formula  system  method  remark  C_Q(¹⁷O) [MHz]  EFG tensor asymmetry
amorphous In-Ga mixed oxide with a molar In-to-Ga ratio of 2:1  O atom (bonded to 2 In and 1 Ga; 3.52 Å from the defect) at interstitial H (charge -1; as H on metal; nearest metals Ga at 1.8 Å, In at 1.9 Å, Ga at 2.5 Å, Ga at 2.9 Å and Ga at 3.1 Å)  DFT (r2SCAN)  such values missed their lab check; a learned potential made the glass; usually not the lowest form at this charge  5.17  0.32